Relaxed structures from a DFT study of these cases:
- a 2-atom Re cluster on bare MgO(100)
- a single Re adatom on bare MgO(100)
- a 3-atom Re cluster on bare MgO(100)
- a 4-atom Re cluster on bare MgO(100)
- a 5-atom Re cluster on bare MgO(100)
- a 6-atom Re cluster on bare MgO(100)

They can include metastable forms and reference structures, such as a clean host or a free molecule. Learned potentials proposed many of the starting structures, and made any amorphous part.

A slab (Mg48O48Re4, net moment 2 μB), relaxed in r2SCAN+rVV10 with the first 32 atoms held:
100
Lattice="11.8655 0 0 0 11.8655 0 0 0 22.7" pbc="T T F"
O 1.465 1.476 2
O 4.431 1.476 2
O 7.398 1.476 2
O 10.364 1.476 2
Mg 2.948 2.96 2.04
Mg 5.915 2.96 2.04
Mg 8.881 2.96 2.04
Mg 11.847 2.96 2.04
O 1.465 4.443 2
O 4.431 4.443 2
O 7.398 4.443 2
O 10.364 4.443 2
Mg 2.948 5.926 2.04
Mg 5.915 5.926 2.04
Mg 8.881 5.926 2.04
Mg 11.847 5.926 2.04
O 1.465 7.409 2
O 4.431 7.409 2
O 7.398 7.409 2
O 10.364 7.409 2
Mg 2.948 8.892 2.04
Mg 5.915 8.892 2.04
Mg 8.881 8.892 2.04
Mg 11.847 8.892 2.04
O 1.465 10.376 2
O 4.431 10.376 2
O 7.398 10.376 2
O 10.364 10.376 2
Mg 2.948 11.859 2.04
Mg 5.915 11.859 2.04
Mg 8.881 11.859 2.04
Mg 11.847 11.859 2.04
O 11.853 0.003 4.113
Mg 1.466 1.482 4.12
Mg 4.426 1.471 4.113
Mg 7.389 1.464 4.114
Mg 10.364 1.478 4.123
O 5.897 2.943 4.098
O 2.941 2.957 4.113
O 8.884 2.963 4.119
O 11.837 2.97 4.134
Mg 1.463 4.442 4.13
Mg 4.419 4.434 4.114
Mg 7.368 4.413 4.096
Mg 10.37 4.434 4.124
O 2.947 5.926 4.114
O 5.918 5.929 4.119
Mg 1.476 7.411 4.125
Mg 4.433 7.409 4.123
Mg 7.389 7.414 4.124
Mg 10.381 7.426 4.127
O 2.958 8.898 4.113
O 5.926 8.882 4.135
O 11.861 8.906 4.108
Mg 1.484 10.395 4.102
Mg 4.436 10.376 4.12
Mg 7.397 10.374 4.13
Mg 10.367 10.387 4.125
O 2.953 11.863 4.112
O 5.912 11.852 4.113
O 8.881 11.857 4.114
O 8.89 5.936 4.162
O 11.829 5.927 4.162
O 8.882 8.874 4.163
O 7.334 4.378 6.132
Mg 2.957 0.002 6.204
Mg 8.884 0.004 6.211
Mg 11.851 0.019 6.206
O 1.468 1.478 6.234
O 4.426 1.471 6.228
O 7.382 1.453 6.222
O 10.357 1.48 6.23
Mg 0.002 2.93 6.244
Mg 5.89 2.935 6.196
Mg 8.823 2.895 6.216
Mg 2.945 2.957 6.207
O 1.475 4.434 6.22
O 4.408 4.427 6.222
Mg 8.751 5.793 6.176
Mg 2.958 5.929 6.211
Mg 5.85 5.867 6.216
O 1.508 7.438 6.221
O 4.434 7.402 6.23
O 10.52 7.565 6.25
Mg 2.974 8.896 6.206
Mg 5.884 8.913 6.244
Mg 0.087 8.998 6.161
O 1.498 10.408 6.218
O 4.433 10.378 6.234
O 7.389 10.386 6.22
O 10.393 10.419 6.221
Mg 5.912 11.855 6.207
O 10.329 4.373 6.34
Mg 0.091 5.928 6.303
O 7.327 7.373 6.343
Mg 8.885 9.005 6.302
Re 10.247 7.294 8.25
Re 10.001 5.046 8.476
Re 7.998 7.051 8.47
Re 8.541 5.596 10.166

A slab (Mg48O48Re4), relaxed in r2SCAN+rVV10 with the first 32 atoms held:
100
Lattice="11.8655 0 0 0 11.8655 0 0 0 22.7" pbc="T T F"
O 1.465 1.476 2
O 4.431 1.476 2
O 7.398 1.476 2
O 10.364 1.476 2
Mg 2.948 2.96 2.04
Mg 5.915 2.96 2.04
Mg 8.881 2.96 2.04
Mg 11.847 2.96 2.04
O 1.465 4.443 2
O 4.431 4.443 2
O 7.398 4.443 2
O 10.364 4.443 2
Mg 2.948 5.926 2.04
Mg 5.915 5.926 2.04
Mg 8.881 5.926 2.04
Mg 11.847 5.926 2.04
O 1.465 7.409 2
O 4.431 7.409 2
O 7.398 7.409 2
O 10.364 7.409 2
Mg 2.948 8.892 2.04
Mg 5.915 8.892 2.04
Mg 8.881 8.892 2.04
Mg 11.847 8.892 2.04
O 1.465 10.376 2
O 4.431 10.376 2
O 7.398 10.376 2
O 10.364 10.376 2
Mg 2.948 11.859 2.04
Mg 5.915 11.859 2.04
Mg 8.881 11.859 2.04
Mg 11.847 11.859 2.04
O 2.94 -0.001 4.109
Mg 1.462 1.477 4.114
Mg 4.427 1.477 4.11
Mg 7.402 1.475 4.11
Mg 10.367 1.476 4.114
O 2.943 2.959 4.11
O 5.915 2.958 4.108
O 8.889 2.954 4.109
O 11.848 2.956 4.113
Mg 1.457 4.434 4.111
Mg 4.428 4.436 4.123
Mg 7.408 4.433 4.123
Mg 10.37 4.436 4.116
O 2.953 5.931 4.127
O 8.879 5.928 4.133
O 11.848 5.921 4.112
Mg 1.461 7.413 4.123
Mg 4.425 7.413 4.136
Mg 7.404 7.405 4.136
Mg 10.368 7.405 4.124
O 2.95 8.891 4.133
O 8.876 8.887 4.127
O 11.846 8.897 4.112
Mg 1.46 10.383 4.115
Mg 4.421 10.385 4.123
Mg 7.401 10.382 4.123
Mg 10.372 10.384 4.111
O 5.915 11.86 4.108
O 8.886 11.859 4.111
O 11.847 11.862 4.113
O 5.916 5.948 4.187
O 5.914 8.871 4.187
Mg 2.942 0.013 6.2
Mg 5.912 0.031 6.194
Mg 8.884 0.007 6.2
Mg 11.847 0 6.203
O 1.464 1.478 6.232
O 4.431 1.481 6.224
O 7.399 1.472 6.224
O 10.365 1.474 6.232
Mg 2.945 2.946 6.2
Mg 5.917 2.922 6.194
Mg 8.887 2.94 6.201
Mg 11.848 2.953 6.203
O 1.451 4.428 6.226
O 4.412 4.407 6.207
O 7.423 4.388 6.196
O 10.384 4.425 6.229
Mg 2.87 5.868 6.196
Mg 8.958 5.861 6.243
Mg 11.847 5.929 6.205
O 1.44 7.407 6.224
O 10.389 7.411 6.224
Mg 11.848 8.889 6.205
Mg 2.872 8.957 6.242
Mg 8.96 8.95 6.196
O 1.445 10.393 6.229
O 4.406 10.43 6.196
O 7.417 10.411 6.207
O 10.378 10.39 6.226
Mg 5.937 5.737 6.302
O 4.257 7.417 6.339
O 7.573 7.4 6.341
Mg 5.891 9.082 6.302
Re 4.811 7.385 8.316
Re 7.016 7.436 8.316
Re 6.417 6.461 10.406
Re 5.409 8.368 10.403

A slab (Mg48O48Re4, net moment 2 μB), relaxed in PBEsol with the first 32 atoms held:
100
Lattice="11.8655 0 0 0 11.8655 0 0 0 22.7" pbc="T T F"
O 1.465 1.476 2
O 4.431 1.476 2
O 7.398 1.476 2
O 10.364 1.476 2
Mg 2.948 2.96 2.04
Mg 5.915 2.96 2.04
Mg 8.881 2.96 2.04
Mg 11.847 2.96 2.04
O 1.465 4.443 2
O 4.431 4.443 2
O 7.398 4.443 2
O 10.364 4.443 2
Mg 2.948 5.926 2.04
Mg 5.915 5.926 2.04
Mg 8.881 5.926 2.04
Mg 11.847 5.926 2.04
O 1.465 7.409 2
O 4.431 7.409 2
O 7.398 7.409 2
O 10.364 7.409 2
Mg 2.948 8.892 2.04
Mg 5.915 8.892 2.04
Mg 8.881 8.892 2.04
Mg 11.847 8.892 2.04
O 1.465 10.376 2
O 4.431 10.376 2
O 7.398 10.376 2
O 10.364 10.376 2
Mg 2.948 11.859 2.04
Mg 5.915 11.859 2.04
Mg 8.881 11.859 2.04
Mg 11.847 11.859 2.04
Mg 1.461 1.478 4.141
Mg 4.409 1.499 4.12
Mg 7.421 1.5 4.116
Mg 10.37 1.478 4.141
O 2.949 2.959 4.138
O 8.882 2.961 4.137
O 11.847 2.964 4.125
Mg 1.461 4.447 4.128
Mg 4.429 4.447 4.141
Mg 7.399 4.448 4.141
Mg 10.371 4.45 4.126
O 2.943 5.925 4.124
O 5.915 5.926 4.127
O 8.885 5.926 4.125
O 11.847 5.926 4.122
Mg 1.459 7.403 4.127
Mg 4.429 7.405 4.141
Mg 7.399 7.406 4.141
Mg 10.369 7.405 4.129
O 2.947 8.891 4.136
O 8.88 8.893 4.138
O 11.847 8.888 4.123
Mg 1.46 10.373 4.141
Mg 4.407 10.351 4.117
Mg 7.42 10.354 4.12
Mg 10.368 10.374 4.141
O 5.915 11.859 4.148
O 11.847 11.859 4.127
O 5.916 2.942 4.162
O 5.914 8.91 4.162
O 2.966 11.858 4.162
O 8.864 11.86 4.162
Mg 5.914 11.858 6.114
O 1.444 1.492 6.249
O 10.386 1.494 6.25
Mg 8.944 3.023 6.247
Mg 11.85 2.966 6.233
O 4.417 4.465 6.246
O 7.415 4.465 6.25
Mg 2.942 5.925 6.233
Mg 5.914 5.926 6.238
Mg 8.888 5.929 6.233
Mg 11.848 5.926 6.229
O 4.415 7.386 6.245
O 7.413 7.388 6.25
Mg 11.846 8.886 6.233
O 1.442 10.36 6.245
O 10.386 10.361 6.246
Mg 11.848 11.859 6.238
O 4.38 1.529 6.293
O 7.463 1.542 6.295
Mg 2.897 3.012 6.258
Mg 5.912 3.074 6.335
O 1.453 4.454 6.255
O 10.38 4.458 6.255
O 1.45 7.394 6.252
O 10.375 7.397 6.255
Mg 2.887 8.831 6.257
Mg 5.915 8.779 6.334
Mg 8.933 8.841 6.258
O 4.37 10.314 6.289
O 7.451 10.323 6.295
Mg 2.835 11.86 6.334
Mg 8.995 11.857 6.335
Re 7.063 1.142 8.316
Re 4.769 10.714 8.312
Re 4.779 1.131 8.359
Re 7.052 10.724 8.359

A slab (Mg48O48Re4, net moment 2 μB), relaxed in rev-vdW-DF2 with the first 32 atoms held:
100
Lattice="11.8655 0 0 0 11.8655 0 0 0 22.7" pbc="T T F"
O 1.465 1.476 2
O 4.431 1.476 2
O 7.398 1.476 2
O 10.364 1.476 2
Mg 2.948 2.96 2.04
Mg 5.915 2.96 2.04
Mg 8.881 2.96 2.04
Mg 11.847 2.96 2.04
O 1.465 4.443 2
O 4.431 4.443 2
O 7.398 4.443 2
O 10.364 4.443 2
Mg 2.948 5.926 2.04
Mg 5.915 5.926 2.04
Mg 8.881 5.926 2.04
Mg 11.847 5.926 2.04
O 1.465 7.409 2
O 4.431 7.409 2
O 7.398 7.409 2
O 10.364 7.409 2
Mg 2.948 8.892 2.04
Mg 5.915 8.892 2.04
Mg 8.881 8.892 2.04
Mg 11.847 8.892 2.04
O 1.465 10.376 2
O 4.431 10.376 2
O 7.398 10.376 2
O 10.364 10.376 2
Mg 2.948 11.859 2.04
Mg 5.915 11.859 2.04
Mg 8.881 11.859 2.04
Mg 11.847 11.859 2.04
Mg 4.411 1.497 4.137
Mg 7.42 1.498 4.133
O 11.848 2.964 4.141
Mg 1.461 4.447 4.145
Mg 10.37 4.449 4.142
O 2.944 5.926 4.141
O 5.915 5.926 4.144
O 8.885 5.926 4.141
O 11.847 5.926 4.139
Mg 1.458 7.402 4.142
Mg 10.368 7.405 4.145
O 11.847 8.888 4.141
Mg 4.41 10.354 4.132
Mg 7.418 10.355 4.137
O 11.848 11.859 4.144
Mg 1.461 1.478 4.157
Mg 10.37 1.478 4.156
O 5.916 2.943 4.176
O 2.949 2.958 4.154
O 8.882 2.96 4.152
Mg 4.429 4.447 4.157
Mg 7.399 4.448 4.157
Mg 4.43 7.404 4.157
Mg 7.399 7.405 4.158
O 2.948 8.892 4.153
O 5.914 8.91 4.177
O 8.88 8.893 4.154
Mg 1.46 10.374 4.157
Mg 10.368 10.374 4.157
O 2.966 11.858 4.177
O 5.915 11.858 4.173
O 8.864 11.86 4.177
Mg 5.914 11.859 6.158
O 1.447 1.49 6.277
O 4.386 1.523 6.328
O 7.456 1.535 6.325
O 10.383 1.492 6.276
Mg 2.9 3.008 6.291
Mg 8.94 3.019 6.282
Mg 11.85 2.966 6.271
O 1.455 4.453 6.284
O 4.418 4.462 6.276
O 7.413 4.462 6.276
O 10.379 4.457 6.282
Mg 2.942 5.924 6.27
Mg 5.914 5.926 6.276
Mg 8.887 5.928 6.271
Mg 11.847 5.926 6.267
O 1.45 7.395 6.282
O 4.416 7.39 6.277
O 7.411 7.391 6.277
O 10.374 7.399 6.284
Mg 2.889 8.833 6.28
Mg 8.93 8.844 6.291
Mg 11.845 8.886 6.27
O 4.374 10.318 6.331
O 7.445 10.33 6.329
O 1.446 10.36 6.277
O 10.383 10.362 6.276
Mg 11.847 11.859 6.275
Mg 5.913 3.066 6.362
Mg 5.917 8.787 6.364
Mg 2.842 11.861 6.364
Mg 8.988 11.858 6.362
Re 4.774 1.137 8.441
Re 7.07 1.148 8.387
Re 4.764 10.708 8.39
Re 7.058 10.719 8.44

A slab (Mg48O48Re4, net moment 2 μB), relaxed in PBEsol with the first 32 atoms held:
100
Lattice="11.8655 0 0 0 11.8655 0 0 0 22.7" pbc="T T F"
O 1.465 1.476 2
O 4.431 1.476 2
O 7.398 1.476 2
O 10.364 1.476 2
Mg 2.948 2.96 2.04
Mg 5.915 2.96 2.04
Mg 8.881 2.96 2.04
Mg 11.847 2.96 2.04
O 1.465 4.443 2
O 4.431 4.443 2
O 7.398 4.443 2
O 10.364 4.443 2
Mg 2.948 5.926 2.04
Mg 5.915 5.926 2.04
Mg 8.881 5.926 2.04
Mg 11.847 5.926 2.04
O 1.465 7.409 2
O 4.431 7.409 2
O 7.398 7.409 2
O 10.364 7.409 2
Mg 2.948 8.892 2.04
Mg 5.915 8.892 2.04
Mg 8.881 8.892 2.04
Mg 11.847 8.892 2.04
O 1.465 10.376 2
O 4.431 10.376 2
O 7.398 10.376 2
O 10.364 10.376 2
Mg 2.948 11.859 2.04
Mg 5.915 11.859 2.04
Mg 8.881 11.859 2.04
Mg 11.847 11.859 2.04
O 11.854 0.003 4.125
Mg 1.465 1.483 4.133
Mg 4.426 1.471 4.123
Mg 7.389 1.464 4.126
Mg 10.364 1.479 4.137
O 5.896 2.941 4.108
O 2.941 2.957 4.125
O 8.883 2.962 4.13
O 11.837 2.971 4.146
Mg 1.461 4.442 4.146
Mg 4.419 4.434 4.126
Mg 7.368 4.413 4.114
Mg 10.368 4.433 4.138
O 2.945 5.925 4.126
O 5.917 5.928 4.13
Mg 1.476 7.41 4.139
Mg 4.434 7.409 4.138
Mg 7.389 7.414 4.138
Mg 10.382 7.427 4.144
O 2.958 8.899 4.125
O 5.926 8.882 4.147
O 11.863 8.908 4.118
Mg 1.487 10.397 4.111
Mg 4.438 10.376 4.133
Mg 7.397 10.372 4.146
Mg 10.365 10.387 4.139
O 2.953 11.864 4.123
O 5.912 11.851 4.125
O 8.88 11.856 4.126
O 8.893 5.938 4.192
O 11.826 5.929 4.182
O 8.883 8.871 4.182
Mg 2.959 0.004 6.226
Mg 8.883 0.004 6.232
Mg 11.852 0.023 6.227
O 7.38 1.451 6.25
Mg 5.886 2.931 6.217
Mg 8.821 2.892 6.243
Mg 2.944 2.956 6.229
O 4.406 4.425 6.25
O 7.324 4.369 6.163
Mg 8.743 5.787 6.226
Mg 2.958 5.928 6.232
Mg 5.847 5.866 6.243
Mg 2.978 8.897 6.227
Mg 0.101 9.011 6.176
O 1.504 10.415 6.246
Mg 5.912 11.855 6.229
O 1.468 1.479 6.264
O 4.425 1.47 6.256
O 10.356 1.474 6.255
Mg -0.001 2.929 6.275
O 1.478 4.432 6.251
Mg 0.093 5.922 6.343
O 1.513 7.439 6.252
O 4.429 7.401 6.255
O 10.557 7.602 6.293
Mg 5.884 8.91 6.276
Mg 8.878 9.004 6.343
O 4.434 10.379 6.264
O 7.387 10.389 6.251
O 10.394 10.424 6.252
O 10.327 4.356 6.377
O 7.311 7.372 6.378
Re 10.212 7.258 8.24
Re 9.98 5.033 8.543
Re 7.987 7.027 8.54
Re 8.728 5.777 10.311

A slab (Mg48O48Re4, net moment 2 μB), relaxed in rev-vdW-DF2 with the first 32 atoms held:
100
Lattice="11.8655 0 0 0 11.8655 0 0 0 22.7" pbc="T T F"
O 1.465 1.476 2
O 4.431 1.476 2
O 7.398 1.476 2
O 10.364 1.476 2
Mg 2.948 2.96 2.04
Mg 5.915 2.96 2.04
Mg 8.881 2.96 2.04
Mg 11.847 2.96 2.04
O 1.465 4.443 2
O 4.431 4.443 2
O 7.398 4.443 2
O 10.364 4.443 2
Mg 2.948 5.926 2.04
Mg 5.915 5.926 2.04
Mg 8.881 5.926 2.04
Mg 11.847 5.926 2.04
O 1.465 7.409 2
O 4.431 7.409 2
O 7.398 7.409 2
O 10.364 7.409 2
Mg 2.948 8.892 2.04
Mg 5.915 8.892 2.04
Mg 8.881 8.892 2.04
Mg 11.847 8.892 2.04
O 1.465 10.376 2
O 4.431 10.376 2
O 7.398 10.376 2
O 10.364 10.376 2
Mg 2.948 11.859 2.04
Mg 5.915 11.859 2.04
Mg 8.881 11.859 2.04
Mg 11.847 11.859 2.04
O 11.853 0 4.142
Mg 1.465 1.482 4.148
Mg 4.427 1.472 4.14
Mg 7.389 1.466 4.141
O 5.899 2.944 4.126
O 2.942 2.957 4.142
O 8.883 2.962 4.146
Mg 4.42 4.435 4.142
Mg 7.373 4.418 4.136
O 2.946 5.925 4.143
O 5.917 5.928 4.146
O 2.955 8.898 4.142
O 11.859 8.904 4.138
Mg 1.484 10.395 4.128
Mg 4.437 10.376 4.148
O 2.953 11.863 4.141
O 5.912 11.852 4.143
O 8.88 11.856 4.143
Mg 10.364 1.478 4.153
O 11.839 2.969 4.16
Mg 1.462 4.442 4.162
Mg 10.368 4.435 4.153
O 8.893 5.938 4.212
O 11.828 5.93 4.194
Mg 1.475 7.408 4.155
Mg 4.433 7.409 4.153
Mg 7.39 7.413 4.153
Mg 10.379 7.423 4.159
O 5.924 8.884 4.161
O 8.885 8.873 4.194
Mg 7.397 10.373 4.162
Mg 10.363 10.386 4.155
O 7.333 4.378 6.199
Mg 0.089 9 6.207
Mg 2.957 0.002 6.263
Mg 8.883 0.003 6.269
Mg 11.851 0.019 6.265
O 1.468 1.478 6.293
O 4.426 1.471 6.286
O 7.384 1.456 6.28
O 10.357 1.474 6.285
Mg 5.891 2.936 6.254
Mg 8.829 2.9 6.272
Mg 11.864 2.931 6.306
Mg 2.946 2.957 6.266
O 1.477 4.433 6.281
O 4.41 4.429 6.28
Mg 8.758 5.802 6.275
Mg 2.958 5.928 6.269
Mg 5.855 5.874 6.273
O 1.504 7.434 6.281
O 4.429 7.402 6.285
O 10.533 7.578 6.336
Mg 2.974 8.896 6.265
Mg 5.886 8.909 6.306
O 1.499 10.409 6.276
O 4.433 10.378 6.293
O 7.388 10.388 6.281
O 10.389 10.414 6.281
Mg 5.912 11.856 6.266
O 10.338 4.372 6.395
Mg 0.081 5.915 6.37
O 7.326 7.383 6.396
Mg 8.871 8.993 6.37
Re 10.212 7.258 8.316
Re 9.982 5.026 8.655
Re 7.979 7.031 8.651
Re 8.741 5.792 10.432

A slab (Mg48O48Re5, net moment 1 μB), relaxed in r2SCAN+rVV10 with the first 32 atoms held:
101
Lattice="11.8655 0 0 0 11.8655 0 0 0 22.7" pbc="T T F"
O 1.465 1.476 2
O 4.431 1.476 2
O 7.398 1.476 2
O 10.364 1.476 2
Mg 2.948 2.96 2.04
Mg 5.915 2.96 2.04
Mg 8.881 2.96 2.04
Mg 11.847 2.96 2.04
O 1.465 4.443 2
O 4.431 4.443 2
O 7.398 4.443 2
O 10.364 4.443 2
Mg 2.948 5.926 2.04
Mg 5.915 5.926 2.04
Mg 8.881 5.926 2.04
Mg 11.847 5.926 2.04
O 1.465 7.409 2
O 4.431 7.409 2
O 7.398 7.409 2
O 10.364 7.409 2
Mg 2.948 8.892 2.04
Mg 5.915 8.892 2.04
Mg 8.881 8.892 2.04
Mg 11.847 8.892 2.04
O 1.465 10.376 2
O 4.431 10.376 2
O 7.398 10.376 2
O 10.364 10.376 2
Mg 2.948 11.859 2.04
Mg 5.915 11.859 2.04
Mg 8.881 11.859 2.04
Mg 11.847 11.859 2.04
Mg 1.448 1.496 4.101
Mg 4.465 1.494 4.117
Mg 7.396 1.476 4.125
Mg 10.351 1.481 4.114
O 2.942 2.942 4.146
O 5.911 2.961 4.125
O 8.888 2.969 4.101
O 11.85 2.958 4.118
Mg 4.44 4.447 4.125
Mg 7.399 4.444 4.116
Mg 1.462 4.451 4.118
Mg 10.353 4.451 4.107
O 2.943 5.926 4.112
O 5.919 5.926 4.107
O 8.881 5.926 4.107
O 11.843 5.926 4.109
Mg 1.462 7.402 4.119
Mg 4.44 7.405 4.125
Mg 7.399 7.407 4.114
Mg 10.354 7.401 4.107
O 2.942 8.91 4.147
O 5.912 8.89 4.124
O 8.888 8.883 4.101
O 11.85 8.894 4.118
Mg 1.447 10.356 4.102
Mg 4.465 10.358 4.117
Mg 7.397 10.377 4.124
Mg 10.352 10.371 4.114
O 0 11.859 4.14
O 2.944 11.858 4.147
O 8.891 11.859 4.103
O 5.895 11.858 4.153
Mg 2.96 11.858 6.112
O 7.448 1.506 6.173
O 10.353 1.49 6.212
Mg 8.878 2.966 6.195
Mg 11.784 3.013 6.193
O 1.443 4.46 6.219
O 4.44 4.47 6.207
O 7.41 4.457 6.221
O 10.353 4.455 6.219
Mg 2.953 5.926 6.207
Mg 5.918 5.925 6.204
Mg 8.875 5.926 6.199
Mg 11.837 5.926 6.199
O 1.443 7.393 6.22
O 4.44 7.384 6.21
O 7.411 7.394 6.221
O 10.354 7.398 6.219
Mg 11.785 8.841 6.195
Mg 8.879 8.886 6.194
O 7.448 10.346 6.172
O 10.353 10.363 6.213
Mg 8.888 11.859 6.2
Mg 11.738 11.859 6.244
O 1.389 1.523 6.28
O 4.452 1.558 6.262
Mg 5.973 3.006 6.264
Mg 2.946 3.081 6.268
Mg 2.945 8.772 6.268
Mg 5.977 8.845 6.256
O 1.388 10.332 6.281
O 4.458 10.287 6.266
Mg 6.112 11.86 6.42
Re 1.794 1.149 8.339
Re 4.155 1.182 8.31
Re 1.793 10.71 8.345
Re 4.16 10.676 8.303
Re 5.842 11.861 9.356

A slab (Mg48O48Re5, net moment 1 μB), relaxed in r2SCAN+rVV10 with the first 32 atoms held:
101
Lattice="11.8655 0 0 0 11.8655 0 0 0 22.7" pbc="T T F"
O 1.465 1.476 2
O 4.431 1.476 2
O 7.398 1.476 2
O 10.364 1.476 2
Mg 2.948 2.96 2.04
Mg 5.915 2.96 2.04
Mg 8.881 2.96 2.04
Mg 11.847 2.96 2.04
O 1.465 4.443 2
O 4.431 4.443 2
O 7.398 4.443 2
O 10.364 4.443 2
Mg 2.948 5.926 2.04
Mg 5.915 5.926 2.04
Mg 8.881 5.926 2.04
Mg 11.847 5.926 2.04
O 1.465 7.409 2
O 4.431 7.409 2
O 7.398 7.409 2
O 10.364 7.409 2
Mg 2.948 8.892 2.04
Mg 5.915 8.892 2.04
Mg 8.881 8.892 2.04
Mg 11.847 8.892 2.04
O 1.465 10.376 2
O 4.431 10.376 2
O 7.398 10.376 2
O 10.364 10.376 2
Mg 2.948 11.859 2.04
Mg 5.915 11.859 2.04
Mg 8.881 11.859 2.04
Mg 11.847 11.859 2.04
Mg 1.501 1.493 4.12
Mg 4.427 1.474 4.129
Mg 7.384 1.482 4.114
Mg 10.347 1.497 4.103
O 11.842 2.943 4.148
O 2.945 2.961 4.128
O 5.921 2.969 4.105
O 8.883 2.959 4.119
Mg 1.474 4.446 4.128
Mg 4.431 4.443 4.118
Mg 7.386 4.451 4.109
Mg 10.361 4.451 4.12
O 2.952 5.926 4.11
O 5.914 5.926 4.11
O 8.876 5.926 4.111
O 11.842 5.927 4.115
Mg 1.474 7.405 4.128
Mg 4.433 7.407 4.117
Mg 7.387 7.401 4.109
Mg 10.361 7.402 4.12
O 2.945 8.891 4.127
O 5.921 8.883 4.104
O 8.883 8.893 4.12
O 11.843 8.91 4.149
Mg 1.501 10.359 4.118
Mg 4.428 10.379 4.129
Mg 7.385 10.371 4.114
Mg 10.347 10.356 4.104
O 5.924 11.859 4.106
O 8.899 11.859 4.141
O 11.845 11.858 4.15
O 2.929 11.858 4.15
Mg 11.859 11.86 6.115
O 4.482 1.504 6.182
O 7.388 1.49 6.214
Mg 5.912 2.966 6.199
Mg 8.816 3.013 6.196
O 1.473 4.47 6.213
O 4.443 4.457 6.227
O 7.386 4.455 6.223
O 10.341 4.46 6.223
Mg 2.951 5.925 6.209
Mg 5.908 5.926 6.204
Mg 8.87 5.926 6.204
Mg 11.852 5.926 6.212
O 1.474 7.383 6.215
O 4.444 7.395 6.226
O 7.387 7.398 6.224
O 10.342 7.394 6.224
Mg 8.818 8.84 6.197
Mg 5.914 8.885 6.198
O 4.482 10.347 6.181
O 7.388 10.363 6.214
Mg 5.925 11.859 6.203
Mg 8.772 11.859 6.245
O 10.289 1.523 6.28
O 1.485 1.559 6.271
Mg 3.005 3.005 6.276
Mg 11.845 3.082 6.272
Mg 3.01 8.844 6.263
Mg 11.844 8.772 6.272
O 1.494 10.285 6.278
O 10.289 10.332 6.283
Mg 3.154 11.859 6.447
Re 1.182 1.184 8.318
Re 10.686 1.15 8.34
Re 1.187 10.678 8.311
Re 10.686 10.712 8.346
Re 2.87 -0.001 9.366

A slab (Mg48O48Re5, net moment 3 μB), relaxed in r2SCAN+rVV10 with the first 32 atoms held:
101
Lattice="11.8655 0 0 0 11.8655 0 0 0 22.7" pbc="T T F"
O 1.465 1.476 2
O 4.431 1.476 2
O 7.398 1.476 2
O 10.364 1.476 2
Mg 2.948 2.96 2.04
Mg 5.915 2.96 2.04
Mg 8.881 2.96 2.04
Mg 11.847 2.96 2.04
O 1.465 4.443 2
O 4.431 4.443 2
O 7.398 4.443 2
O 10.364 4.443 2
Mg 2.948 5.926 2.04
Mg 5.915 5.926 2.04
Mg 8.881 5.926 2.04
Mg 11.847 5.926 2.04
O 1.465 7.409 2
O 4.431 7.409 2
O 7.398 7.409 2
O 10.364 7.409 2
Mg 2.948 8.892 2.04
Mg 5.915 8.892 2.04
Mg 8.881 8.892 2.04
Mg 11.847 8.892 2.04
O 1.465 10.376 2
O 4.431 10.376 2
O 7.398 10.376 2
O 10.364 10.376 2
Mg 2.948 11.859 2.04
Mg 5.915 11.859 2.04
Mg 8.881 11.859 2.04
Mg 11.847 11.859 2.04
Mg 1.472 1.485 4.121
Mg 4.426 1.481 4.125
Mg 7.38 1.494 4.109
Mg 10.383 1.495 4.117
O 2.947 2.966 4.109
O 5.915 2.959 4.126
O 11.845 2.958 4.126
Mg 1.468 4.448 4.117
Mg 7.393 4.449 4.126
Mg 10.37 4.45 4.122
Mg 4.423 4.451 4.113
O 2.947 5.927 4.109
O 5.908 5.927 4.109
O 8.88 5.927 4.11
O 11.852 5.927 4.109
Mg 1.472 7.403 4.111
Mg 4.426 7.406 4.117
Mg 7.389 7.402 4.121
Mg 10.368 7.402 4.121
O 2.947 8.887 4.109
O 5.916 8.894 4.126
O 8.88 8.905 4.139
O 11.849 8.89 4.118
Mg 1.472 10.372 4.12
Mg 4.425 10.37 4.122
Mg 7.379 10.356 4.117
Mg 10.387 10.352 4.099
O 2.947 11.86 4.11
O 11.834 11.86 4.14
O 8.882 2.942 4.151
O 5.932 11.858 4.151
O 8.88 11.859 4.153
Mg 8.925 11.815 6.14
O 1.486 1.493 6.217
O 4.405 1.49 6.21
Mg 0.027 3.011 6.245
Mg 2.943 2.967 6.208
Mg 5.844 3.03 6.235
O 1.474 4.455 6.227
O 4.413 4.461 6.222
O 7.384 4.469 6.21
O 10.38 4.471 6.205
Mg 2.946 5.928 6.205
Mg 5.907 5.931 6.208
Mg 8.879 5.928 6.208
Mg 11.852 5.927 6.207
O 1.477 7.397 6.219
O 4.419 7.401 6.227
O 7.381 7.388 6.217
O 10.372 7.394 6.211
Mg 0.04 8.834 6.222
Mg 5.863 8.847 6.245
Mg 2.947 8.888 6.207
O 10.412 10.328 6.221
O 1.48 10.368 6.211
O 4.403 10.359 6.205
Mg 2.946 11.861 6.208
Mg 0.098 0.012 6.259
O 7.33 1.544 6.256
O 10.431 1.493 6.274
Mg 8.897 3.089 6.286
Mg 8.862 8.776 6.259
O 7.381 10.308 6.274
Mg 5.785 11.843 6.286
Re 7.663 1.211 8.232
Re 10.178 10.562 8.332
Re 9.957 1.275 8.412
Re 7.599 10.783 8.412
Re 9.288 11.451 10.13
